Computed values

We ran DFT-r2SCAN on Ni8Pt2Sb (#12) and found that its DOS at the Fermi level (SOC included) is 1.17 per eV per atom.